DFT results

| Formula | Symmetry | Case | Functional | Remark | Result |
|---|---|---|---|---|---|
| rhombohedral TaSiC2 | No. 160 | - | PET-MAD-S 1.6 (machine-learned potential) | - | G_Hill 107.2 GPa; modulus of elasticity (Hill average) 274.2 GPa; elastic modulus C11 370.8 GPa; elastic modulus C12 91.28 GPa; elastic modulus C13 134.1 GPa; elastic modulus C33 413.0 GPa |
| orthorhombic Ti2ZrN3 (010) | No. 71 | 4.4 Å slab | PET-OMAD-S (machine-learned potential) | - | E_surf 1.35 J m⁻² |
| tetragonal Al5V2 (100) | No. 127 | 13.4 Å slab | DFT (PBEsol) | - | mean nearest-neighbour (NN) spacing 2.637 Å; separation of the film's two opposite outermost atomic planes 12.59 Å; minimum atomic pair distance r_min 2.583 Å |
| W2Mo2Se6TeS | - | sheet | DFT (PBEsol) | - | mean nearest-neighbour (NN) spacing 2.490 Å; z_max − z_min of the atomic positions 3.614 Å; lattice parameter a 6.547 Å; b-axis lattice constant 11.36 Å; Te–neighbour distance averaged over the 3 closest atoms 2.707 Å; S–neighbour distance averaged over the 3 closest atoms 2.390 Å |
| MgZnO2 | Amm2 | neutral O interstitial, under -0.5% of biaxial strain in the (10-10) plane, 32-atom cell | DFT (PBEsol) | - | maximum host-atom displacement 0.784 Å |
| rhombohedral Mg6SbAs3 | No. 166 | - | PET-OMat-S (machine-learned potential) | doubtful: the cell and its end members may not have kept one structure | excess enthalpy over a mechanical mixture of Pn-3m Mg3As2 and Pn-3m Mg3Sb2 -0.229 meV/atom |
| rhombohedral HfTiCN | No. 160 | - | DFT (PBEsol) | - | lattice parameter a 3.132 Å; c lattice constant 30.33 Å |
| tetragonal ZnBeO2 | No. 122 | - | DFT (PBE) | - | average volume per atom 9.3 Å³ per atom |